Calculated properties

When Ga3AuCa2 in Cm, monoclinic is calculated with HSE, the formation enthalpy is -0.62 eV per atom.
We ran HSE03 on NbO in Pm-3m, cubic (5 GPa) and found that its DOS within ~0.2 eV of E_F is 0.278 states/eV per atom.
We ran r²SCAN on CuRu4Nb3 in I4/mmm, tetragonal ((001)-plane biaxial strain: -1.2%) (remark: without LO-TO splitting) and found that its highest phonon wavenumber at q = 0 (without LO–TO splitting) is 274 cm-1.
When AuInAg2 in P4/mmm is calculated with r²SCAN, the average volume per atom is 18.8 Å³/atom.
We ran PBEsol+DMFT on CuSr2O3 in Immm, orthorhombic (-1% axial strain in the [001] direction) and found that its instantaneous d-shell moment (maximum over sites) is 0.756 Bohr magnetons.
When CdInCsBr6 in P312, trigonal is calculated with mBEEF (remark: doubtful), the harmonic average of the effective mass of holes over crystal directions is 3.481 m0.
We ran r2SCAN+D4 on CsAgI2 in P4/nmm (remark: without LO-TO splitting) and found that its highest phonon wavenumber at q = 0 (without LO–TO splitting) is 132 cm-1.
When Ga5PN2Sb2 in R3m, rhombohedral is calculated with rVV10, the DOS within ~0.2 eV of E_F is 0.253 states/eV per atom.
We ran HSE on GeSi9 in R3m, rhombohedral and found that its formation enthalpy is 0.01 eV per atom.
We ran PET-OMat-S (machine-learned potential) on Mg4STe3 in R3m and found that its formation enthalpy is -0.97 eV per atom.
When MoRuNi2 in I4/mmm is calculated with GGA-PBEsol, the formation enthalpy is -0.01 eV per atom.
We ran SevenNet-l3i5+D3(BJ) (machine-learned potential) on B2PSb in R3m (+1% uniaxial strain along [11-20]) and found that its wavenumber of the lowest-lying optical phonon at the Brillouin zone centre (negative if imaginary) is 77.80 cm-1.
When MoCs2OF5 in I4mm, tetragonal ((001)-plane biaxial strain: -1.2%) is calculated with r²SCAN, the average volume per atom is 20.9 Å³/atom.
We ran SOGGA on Hg2GeSiAs4 in I-4 (-1% uniaxial strain along [001]) (remark: without LO-TO splitting) and found that its highest phonon wavenumber at q = 0 (without LO–TO splitting) is 371 cm-1.
When Na2ScMnSe4 in P2/m is calculated with PET-OMat-S (machine-learned potential), the ω_max(Γ) of the simulation cell is 254.7 cm-1.
When Zn3HgS3Te in R3m, rhombohedral is calculated with GGA-PBEsol, the average volume per atom is 22.5 Å³/atom.
We ran SevenNet-l3i5 (machine-learned potential) on MgZn4HgSe4Te2 in Cm and found that its transverse wave speed c_T in a polycrystalline solid is 1.794 km s⁻¹ and its Debye temperature (elastic) is 198.9 K.
We ran DFT-LDA on AgSr2As in Fm-3m, cubic (remark: doubtful: it includes the strain energy of another functional's geometry) and found that its formation enthalpy is -0.73 eV per atom.
We ran LAK on L12 Pt3Cr (+1.5% (001) biaxial strain, out-of-plane dimension fixed) and found that its computed band-gap energy is 0.00 eV.
We ran r²SCAN on HfFe5 in P2/m and found that its DOS within ~0.4 eV of E_F is 0.748 states/eV per atom, its near-E_F spin polarization is -48.76 %, its ω_max(Γ) of the simulation cell is 279.3 cm-1 and its largest local magnetic moment (spin contribution) is 2.737 Bohr magnetons.
When HgCd3S3Te in Pc, monoclinic is calculated with r²SCAN, the ρ_calc is 5.702 g/cm³, the mean nearest-neighbour distance is 2.582 Å, the lattice parameter a is 6.996 Å, the b-axis length is 7.414 Å, the lattice parameter c is 11.04 Å and the conventional-cell β is 129.2 degrees.
When FrLi3S2 in P-3m1 (+2% biaxial strain in the (10-10) plane) is calculated with PBEsol+SOC, the average volume per atom is 32.5 Å³/atom.
We ran GGA-PBEsol on K3Cs2ClI4 in Immm, orthorhombic and found that its transverse wave speed c_T in a polycrystalline solid is 1.287 km s⁻¹ and its Debye temperature (elastic) is 119.5 K.
We ran PET-OMAD-S (machine-learned potential) on W2Nb2C3 in R3m, rhombohedral and found that its average volume per atom is 11.6 Å³/atom.